When Ga1 Ge1 Nb1 O6 (I-4, no. 82) (gap: HSE06, wavelength: 193, period: 100, width: 30, height: 150) is calculated with r2SCAN with the gap of HSE06, with independent particles, the optical constant n of the film at a wavelength of 193 nm is 2.24 and the imaginary part of the film's refractive index at 193 nm is 1.11. When Ag1 Ge1 K1 S3 (Pc, no. 7) (gap: HSE06, wavelength: 193, period: 100, width: 30, height: 150) is calculated with r2SCAN with the gap of HSE06, with independent particles, the optical constant n of the film at a wavelength of 193 nm is 2.33 and the imaginary part of the film's refractive index at 193 nm is 1.18. We ran r2SCAN, with independent particles on Ga2 O10 Pd7 (P2/m, no. 10) (gap: HSE06, wavelength: 193, period: 100, width: 30, height: 150) and found that its optical constant n of the film at a wavelength of 193 nm is 2.10 and its imaginary part of the film's refractive index at 193 nm is 1.40. When In4GaN5 (I-4) (gap: HSE06, wavelength: 193, period: 100, width: 30, height: 150) is calculated with r2SCAN with the gap of HSE06, with independent particles, the optical constant n of the film at a wavelength of 193 nm is 2.46 and the imaginary part of the film's refractive index at 193 nm is 1.07.